DFT results

interstitial O near the interface of Si4O5N2 on Si(001), 0.9 Å into the Si from interface 2, bonded to 2 Si at charge 0
functional: HSE
remark: one site in one model; shallow levels aren't counted
stable charge state throughout the Si band gap: 0.00 e

O vacancy near the Si(001)/SiO2 boundary (model no. 2), site in the amorphous SiO2 film, 3.9 Å off interface 1, CN = 2 (Si)
functional: TASK
remark: one site in one model; shallow levels aren't counted
stable charge state throughout the Si band gap: 0.00 e

Si dangling bond (backed by two Si and one O) with As in place of the Si near the interface of HfO2/SiO2 on Si(001), 0.6 Å beneath the top (001) surface of Si in contact with SiO2, interface 1
functional: r²SCAN
remark: one site in one model; shallow levels aren't counted
stable charge state throughout the Si band gap: 0.00 e

nitrogen vacancy near the Si3N4/Si(111) interface, site in the amorphous Si3N4 film, 5.1 Å off interface 2, CN = 3 (Si)
functional: r²SCAN
remark: one site in one model; shallow levels aren't counted
stable charge state throughout the Si band gap: 1 e